First-principles data

transition-state theory on r2SCAN+rVV10 gives Mo(CO)6 adsorbed on a full inhibitor layer of methanethiol (bound by MeSH → CH3S* + ½ H2; 6.2 per nm²) on pristine (100) surface of TiN (1.78 nm² supercell, gas pressure 10 Pa) (remark: not checked against measurements; with estimated vibrations) a log10 of the equilibrium fractional coverage by the intact molecule, ignoring reactions (250 °C) of -9.3.

transition-state theory on r2SCAN+rVV10 predicts that the reaction O-H* + Hf(NMe2)4 → O-Hf(NMe2)3* + HNMe2 (Hf(NMe2)4 = tetrakis(dimethylamido)hafnium) at a full inhibitor layer of 1,2-ethanedithiol (bound by ethanedithiol + OH* → C2H5S2* + H2O; 3.3 per nm²), less one molecule per cell, on OH-terminated amorphous HfO₂ (6.7 OH nm⁻²) (1.19 nm² supercell, gas pressure 10 Pa) (remark: not checked against measurements; from a constrained structure, not a true saddle; one patch of a glass that a learned potential made; with estimated vibrations) has a log10 of the reaction probability per collision (250 °C) of 0.0.

transition-state theory on optB88-vdW//r2SCAN+rVV10 predicts that the reaction HfI4 → HfI3* + I* at a full inhibitor layer of 3-hexyne (bound by hexyne → C6H9* + ½ H2; 3.2 per nm²), less one molecule per cell, on clean Ru(0001) (1.57 nm² supercell, gas pressure 10 Pa) (remark: not checked against measurements; from a constrained structure, not a true saddle; other bonds change too; the inhibitors move aside, over an unknown barrier; the rate leaves out the wait in a deeper state, so may be far too fast; the top may be a constrained point on the way into the layer; with estimated vibrations) has a log10 of the net rate per site in s⁻¹, ignoring competing reactions (150 °C) of -0.1.

transition-state theory on rev-vdW-DF2//r2SCAN+rVV10 gives the reaction O-H* + Si(nBu)(OH)3 → O-Si(nBu)(OH)2* + H2O (Si(nBu)(OH)3 = butyltrihydroxysilane) on SiOCH model surface of methylated a-SiO₂ (2.8 Si-CH₃/nm², 1.4 OH/nm²) (1.45 nm² supercell, gas pressure 10 Pa) (remark: this method missed its lab check on sticking probabilities; one patch of a glass that a learned potential made; the slab may have a lower form) a log10 of the rate constant of the reaction from the adsorbed state in s⁻¹ (250 °C) of -1.1.

rev-vdW-DF2//r2SCAN+rVV10 gives an inhibitor layer of pinacolborane (bound by HBpin → BC6H12O2* + ½ H2) on bare W(110) (1.48 nm² cell) (remark: r2SCAN+rVV10 missed its lab check on layers' densities and losses) a reaction energy per added molecule (from 0 to 0.7 per nm²) of -1.23 eV.

transition-state theory on rev-vdW-DF2//r2SCAN+rVV10 gives tetrakis(dimethylamido)hafnium adsorbed on a full inhibitor layer of aniline (bound by aniline → C6H6N* + ½ H2; 3.7 per nm²), less one molecule per cell, on clean Cu(110) (1.08 nm² supercell, gas pressure 10 Pa) (remark: not checked against measurements; with estimated vibrations) a log10 of the equilibrium fractional coverage by the intact molecule, ignoring reactions (250 °C) of -8.5.